{"formula": "tetragonal TiAl3", "sg": "I4/mmm", "case": "O hopping between interstitial positions, at the energy maximum along the (001) in-plane migration path, 3 Al and 1 Ti around O", "xc": "r²SCAN", "q_Bader(O) [e]": -1.73, "oxygen atomic volume V from Bader partitioning [Å³]": 11.6}
{"formula": "elementary step CHCNCH* + * → CHNC* + CH* on Ru(10-11)", "xc": "optB88-vdW//rev-vdW-DF2", "remark": "not checked against measurements", "ΔE of reaction with adsorbates at infinite separation [eV]": -0.78}
{"formula": "gas-phase reaction Ti(NEtMe)(OMe)3 → Ti(NHMe)(OMe)3 + C2H4", "xc": "CCSD(T)//PBE0-D3(BJ)", "remark": "not checked against measurements", "single-step barrier height in enthalpy at 298 K [kJ/mol]": 275.1}
{"formula": "zinc-blende Ge0.5Si0.5", "sg": "F-43m", "case": "Ca on the Si site, modeled as ordered, 1 x 10^20 uncharged defects per cm^3, with off-centering of the calcium atom", "xc": "PBEsol (partly with r²SCAN force constants) + T-matrix and Boltzmann transport", "remark": "the same calculation in r2SCAN missed its lab check; rough, as its electronic state depends on the k-points; the real, disordered material conducts heat much less well; rough, as an atom is too loosely held to be harmonic; rough, as it relaxed to another structure than r2SCAN's; that move may be an artifact of one k-point; rough, as its distortion may be an artifact of one k-point; sensitive to a small gap between the defect's levels", "mean rate of pure mass-difference scattering of phonons by defects at 0.5 THz [ns⁻¹]": 0.00033, "mean rate of pure mass-difference scattering of phonons by defects at 1 THz [ns⁻¹]": 0.0058, "mean rate of pure mass-difference scattering of phonons by defects at 1.5 THz [ns⁻¹]": 0.037, "mean rate of pure mass-difference scattering of phonons by defects at 2 THz [ns⁻¹]": 0.22, "mean rate of pure mass-difference scattering of phonons by defects at 3 THz [ns⁻¹]": 1.9, "mean rate of pure mass-difference scattering of phonons by defects at 4 THz [ns⁻¹]": 1.2}
{"formula": "β-Si3N4(0001) termination carrying 6.0 NH2 + 6.0 NH per nm²", "case": "surface Si atom (bonded to 3 N, and to O of the adsorbate; 1.4 Å below the adsorbate-free surface's top heavy atom) beside reacted atomic O (turned into H2NO (with NH2 from the slab, on Si)), areal coverage of 0.67 per square nanometer", "xc": "r²SCAN on r²SCAN+rVV10 geometries", "remark": "other products may be lower", "ground-state q_Bader(Si) [e]": 3.11, "Bader charge of Si with the core hole (hole charge included) [e]": 3.14}
{"formula": "aluminum- and molybdenum-doped TiO2 anatase (2 Al and 1 Mo in place of titanium in 16 formula units)", "case": "stress-free P-4m2 cell, most stable atomic arrangement found, axes from the ideal anatase lattice (a ≤ b), evaluated for a single domain at 0 K with strain clamped", "xc": "r²SCAN+rVV10 with PBEsol's Born charges and ε∞", "remark": "this method missed its lab check", "dielectric constant along b between fields of ±1 MV/cm": 43.7, "b-axis polarization induced by an electric field of 1 MV/cm [μC cm⁻²]": 3.78, "volumetric capacitive energy density at 1 MV cm⁻¹ along b [J/cm³]": 1.87}
{"formula": "free pair of neutral cesium atoms", "case": "lowest state found, E_int/V_nn, with V_nn the nuclear repulsion energy", "xc": "scalar-relativistic r²SCAN", "remark": "not checked against measurements", "screening function φ(0.8 Å)": 0.0152, "screening function φ(0.9 Å)": 0.0111, "screening function φ(1 Å)": 0.00830, "screening function φ(1.1 Å)": 0.00636, "screening function φ(1.2 Å)": 0.00498, "screening function φ(1.3 Å)": 0.00395}
{"formula": "the reaction SiBr2* → SiBr* + Br* on Si-terminated C54-TiSi2(111) precovered with 17.6 Si per nm²", "case": "1.36 nm² cell", "xc": "RPBE//rev-vdW-DF2", "remark": "the layer has a lower arrangement that the search missed; the barrier may be far too high, as the path may not begin at the reactant's lowest pose; the surface itself rearranges; the layer rearranges into a lower form than its reference; the search may have missed a lower arrangement of the layer; the clean surface's value is doubtful", "coverage-induced shift of the transition-state energy from its clean-surface value, both relative to the gas phase [eV]": -0.92}